Simulation summary

Crystal, Space group, System, Functional, Remark, Result
aqueous-phase reaction of F⁻ with SiH(SiH3)2-SiH3 (Si cluster model) that breaks the Si-Si bond, -, "no further explicit waters, etchant at 1 mol/L, associative path", PBE0-D3(BJ)/SMD//B3LYP-D4, "this method missed its lab check; rough, as its top isn't a saddle; with so few waters the barrier may be far off", "Gibbs energy barrier at 25 °C (largest rise from the reactants or any minimum reached first) 73.2 kJ/mol; log10 of the Eyring rate per bond in s⁻¹ (25 °C, 1 mol/L of etchant) 0.0"
diamond (Fd-3m) with Sb on 1.56% of the C sites (2.8×10²¹ cm⁻³), -, "periodic array of neutral dopants, at the undoped r2SCAN lattice, no spin-orbit coupling", LAK on r²SCAN geometries, the same calculation in HSE06 missed its lab check, theoretical change in the band gap (undoped host with as many electrons in jellium) -0.015 eV; optical effective mass (undoped host with as many electrons in jellium) 0.430 m_e; unscreened plasma energy (undoped host with as many electrons in jellium) 2.98 eV
P substituting for Ru at the Σ9 (221)[1-10] symmetric tilt grain boundary in CsCl-type RuAl, -, one solute atom per 0.80 nm², DFT (r2SCAN), not checked against measurements; the fracture surfaces are metastable, Rice-Wang change in the work of separation per solute atom (negative if embrittling) (solute at its most stable site on either fracture surface) -1.51 eV; change in the work of separation per area (solute at its most stable site on either fracture surface) -0.30 J/m²; free-surface segregation energy from a substitutional site in bulk RuAl (negative if bound) (solute at its most stable site on either fracture surface) -3.39 eV
ferroelectric Pca2_1 ZrO2(001) film sandwiched between Ir(111) electrodes under short-circuit conditions, -, "8 cation planes thick, fcc Ir strained to fit the film, abrupt single-domain model, polarization counted from cubic fluorite", RPBE on r²SCAN+rVV10 geometries, not checked against measurements; the electrode is strained by up to 6.2%, out-of-plane electric field in the film (negative if it opposes the polarization) 0.1 MV/cm
"Pca2₁ ZrO2 with 6.25% In on cation sites, compensated by vacancies on 1.56% of O sites", -, "clamped to the polar phase's (001) plane at +2% biaxial strain, in its own lowest orientation, one quasi-random Zr30In2O63 cell", r²SCAN+rVV10, -, mean Bader charge of In 1.99 e; mean Bader charge of Zr 2.69 e; mean Bader charge of O -1.34 e
wurtzite-structure AlN containing 25 at.% beryllium and 25 at.% germanium relative to total cations, -, "stress-free, one quasi-random Al24Be12Ge12N48 cell, uniform polarization reversal through the layered hexagonal structure", r²SCAN+rVV10, -, mean travel of the anions relative to the cations 1.196 Å; effective charge of an anion over its travel -2.96 e
"NH2 adsorption on fluorinated bixbyite Y2O3(111), F coverage 9.3 nm⁻²", -, "coverage 0.52 per nm², intact", HSE06-D3//r²SCAN+rVV10, not checked against measurements; one of several forms of this termination, adsorption energy (negative if bound) -0.77 eV
"thermal ALD of Pt on Pt(111) from Pt(CH3)3Cp, then O2, then NH3", -, "doses: 10 Pa for 2 s then 100 Pa for 10 s then 100 Pa for 10 s, with 5 s purges", a mean-field microkinetic model on r²SCAN+rVV10//rev-vdW-DF2 (worse than guessing on published processes), "this model missed its lab check; the precursor already loosens a ligand as it lands; the model has no sink for the precursor's carbon, so any that stays limits growth", lowest temperature of the ALD window (scanned from 50 to 400 °C) 275 °C
amorphous Ga-Zn oxide (Ga:Zn = 1:1), -, "O atom (bonded to 1 Ga and 2 Zn; 3.97 Å from the defect) at an O vacancy holding two H (charge 0; as two H on metals; the missing O was bonded to 1 Ga and 2 Zn; nearest metals Ga at 1.8 Å, Zn at 2.0 Å, Zn at 2.1 Å, Zn at 2.8 Å and Zn at 3.7 Å)", DFT (r2SCAN), not checked against measurements; a learned potential made the glass; with the core hole its sign may differ, initial-state O 1s binding-energy shift (relative to its element's mean in the defect-free film) -0.06 eV; initial-state O 1s binding-energy shift (relative to the same atom without the defect) -0.12 eV
"Hf0.5Zr0.5O2 in the tetragonal P42/nmc structure with Na replacing 6.25% of the cations, charge-balanced by vacancies on 4.69% of the O sites", -, "stress-free, one quasi-random Hf15Zr15Na2O61 cell", DFT (r2SCAN), "not checked against measurements; the tetragonal cell is distorted, and is tetragonal only on average", theoretical band gap (counting any defect levels) 4.4 eV
"transition state 1 of the aqueous Si(OH)3-NH2 + HF reaction (Si-N cleavage, silicon nitride cluster model)", -, "1 further explicit water, etchant at 1 mol/L, associative path; at this point: Si-F forms", ωB97M-V/SMD//B3LYP-D4, -, Si-N Wiberg bond order (bond to the leaving group) 0.55; intrinsic atomic orbital charge on the central Si 1.93 e; intrinsic atomic orbital charge on the leaving N -0.79 e; Si-F Wiberg bond order (forming bond) 0.07
hexagonal Si2Ta, P6_222, "C40 structure, in shear on (0001) along [-12-10], other stresses relaxed", DFT (r2SCAN), this method missed its lab check, ideal shear strength (first peak of the true stress) 22.6 GPa; ratio of the ideal strength to the shear modulus 0.150
"amorphous multicomponent oxide with In, Ga and Zn cations in a mole ratio of 2:1:2", -, "O atom (neighbours Zn at 2.05 Å (which has 4 O), In at 2.08 Å (4 O), In at 2.10 Å (6 O), In at 2.17 Å (5 O); 2.25 Å from the defect) at an O vacancy (charge +2; the missing O was bonded to 1 In and 3 Zn; nearest metals Zn at 1.9 Å, Zn at 2.4 Å, Zn at 2.4 Å, In at 2.6 Å and Zn at 3.1 Å), 1 eV broadening, energy scale calibrated to ZnO's measured peak", r²SCAN with a full core hole, not checked against measurements; a learned potential made the glass, peak cross-section of the O K-edge absorption (1st of 2 peaks) 0.99 Mb; peak cross-section of the O K-edge absorption (2nd of 2 peaks) 0.68 Mb
oxidation of the Si–Ge bond in the SiGe cluster model Si(OH)3-Ge(SiH3)3 by H2O2 in aqueous solution, -, "3 further explicit waters, etchant at 1 mol/L, multistep oxidation", PBE0-D3(BJ)/SMD//B3LYP-D4, this method missed its lab check; ωB97M-V's barriers for Ge and SiGe are far above those from measured etch rates, "Gibbs energy barrier at 25 °C (largest rise from the reactants or any minimum reached first) 68.7 kJ/mol; log10 of the Eyring rate per bond in s⁻¹ (25 °C, 1 mol/L of etchant) 0.8"
single Al adatom at a B-type step on Al(111) with Ag in every other edge site, -, -, RPBE, "the adatom is metastable, as it's lower once it enters or rearranges the surface; the added element's arrangement is assumed", energy at the step's foot relative to the terrace -0.499 eV
"Si(100)-(2×1), with one F on each dimer atom", -, "etch step (*Si)2(*SiF)SiF + NF3(g) → (*Si)(*SiF)SiF2 + *Si(NF2) (NF3 breaking the Si-Si back bond), 1.18 nm² cell", r²SCAN+rVV10, other bonds change too, "change in the cell's outward dipole (with the products adsorbed, from the surface before the step) -0.04 e Å"
amorphous gallium zinc oxide with an atomic Ga:Zn ratio of 2:1, -, "Zn atom (bonded to 4 O and 1 H; to 5 O without the defect; 1.78 Å from the defect) at an O vacancy holding two H (charge +2; as one H on metal and a hydroxyl; the missing O was bonded to 2 Ga and 2 Zn; nearest metals Ga at 1.7 Å, Ga at 2.3 Å, Zn at 2.4 Å, Zn at 2.5 Å and Ga at 3.5 Å)", DFT (r2SCAN), "not checked against measurements; a learned potential made the glass; without the cell's charged background, about 0.2 eV higher per unit of positive charge; with the core hole its sign may differ", initial-state Zn 1s binding-energy shift (relative to its element's mean in the defect-free film) 0.58 eV; initial-state Zn 1s binding-energy shift (relative to the same atom without the defect) 0.46 eV
OsAl, Pm-3m, "free-standing 0.45 nm thick (100) film, 3 atomic layers, both faces Al-terminated, 300 K, current along [011]", PBEsol on rescaled r²SCAN geometries, not checked against measurements; the relaxation wasn't fully converged, ballistic conductance per width (Fermi level shifted by -0.2 eV) 3.28 G₀/nm; ballistic conductance per width (Fermi level shifted by -0.1 eV) 3.45 G₀/nm; ballistic conductance per width (Fermi level shifted by +0.1 eV) 3.13 G₀/nm; ballistic conductance per width (Fermi level shifted by +0.2 eV) 3.77 G₀/nm
zinc-blende InP, F-43m, "complex formed by nitrogen replacing phosphorus and beryllium replacing indium (NP–BeIn), charge +2, Cs symmetry, local vibrational mode: the 3rd highest of 9 found about its light atoms, an asymmetric P-Be-P stretch", HSE06 at r²SCAN's lattice, -, "harmonic wavenumber (64-site cell, one k-point) 590 cm-1"
rock-salt MgO, -, "complex formed by a vacant oxygen site and titanium replacing magnesium (VO–TiMg), charge -1, spin 3/2, about C4v symmetry, nucleus: O with 5 Mg at 2.07 to 2.09 Å and 1 Ti at 2.36 Å, 2.36 Å from the atom with the most spin", DD-PBE0 on HSE06 geometries, -, isotropic ¹⁷O hyperfine coupling a 0.64 MHz; axial ¹⁷O hyperfine coupling b (A∥ = a + 2b) 0.14 MHz; quadrupole coupling eQVzz/h of ¹⁷O -0.11 MHz; net spin on the atom (in its Voronoi cell) 0.022 electrons
wurtzite GaN, P6_3mc, "complex formed by a vacant gallium site and tin replacing gallium (VGa–SnGa), charge +1, spin 3/2, about Cs symmetry, nucleus: N with 3 Ga at 1.93 to 1.94 Å, with the most spin, mean of 2 alike", DD-PBE0 on HSE06 geometries, the ground state is unsure, isotropic ¹⁴N hyperfine coupling a 10.9 MHz; axial ¹⁴N hyperfine coupling b (A∥ = a + 2b) 12.7 MHz; quadrupole coupling eQVzz/h of ¹⁴N 4.17 MHz; net spin on the atom (in its Voronoi cell) 0.843 electrons
reaction CoCp2* + H* → Co(Cp)* + CpH* on Co(0001), -, -, optB88-vdW//rev-vdW-DF2, "the same calculation in rev-vdW-DF2 missed its lab check; the path may rise further; a lower path, on which other bonds change too, may exist; an H atom lies under the surface at this top, so a lower path may exist; only an estimate, as no saddle converged", activation barrier from the separately adsorbed reactants 1.57 eV
"NO at the θ-TaN(0001) surface, fully NH-terminated on the next N sites", -, "coverage 1.12 per nm², intact", rev-vdW-DF2, an idealized termination; a bond of the surface opens, shortest bond from adsorbate N to surface N 1.34 Å
monoclinic HfO2, P21/c, "Al on Hf's site next to Lu on Hf's site, charge -1, spin 1/2, about C1 symmetry, nucleus: O with 1 Al at 1.89 Å, 1 Hf at 2.14 Å and 1 Lu at 2.57 Å, with the most spin", hybrid DFT (HSE06), this charge is never the stable one, principal ¹⁷O hyperfine value (smallest in size) 32.7 MHz; principal ¹⁷O hyperfine value (middle in size) 33.4 MHz; principal ¹⁷O hyperfine value (largest in size) -232 MHz; core-polarization part of the isotropic ¹⁷O hyperfine coupling 75.7 MHz